First-principles data

compound  system  functional  on-site IFC along the stiffest principal axis (rest of the lattice fixed) [eV/Å²]  self-force constant along the middle principal axis with the rest of the lattice frozen [eV/Å²]  on-site IFC (softest axis, other atoms fixed) [eV/Å²]
4H-SiC  C_i-P_Si pair, 4H polytype, charge 0, Cs symmetry, atom: the defect's C, with 1 C, 1 P and 3 Si as neighbours  DFT-r2SCAN  65.7  26.3  6.30